Co at the (11-23)[1-100] symmetric tilt grain boundary of hcp Ru (one solute atom per 0.83 nm²) was studied in GGA-PBEsol (remark: the same calculation in r2SCAN missed its lab check), where its min E_seg vs. substitutional solute in bulk Ru (E_seg < 0: segregation favored) equals -0.24 eV.